Calculated properties

Ag4 La1 O4 Y3 (I4mm, No. 107) ((100)-plane biaxial strain: +1%) was studied in r²SCAN, where its electronic density of states near the Fermi level (within about 0.4 eV) equals 0.210 states/eV per atom, its E_strain equals 1.700 meV atom⁻¹ and its avg. in-plane stress (+ = tension) equals 1.541 GPa.
Ca2 Ge1 N4 Si3 Sr2 (Pm, No. 6) was studied in HSE, where its electronic density of states near the Fermi level (within about 0.4 eV) equals 0.162 states/eV per atom.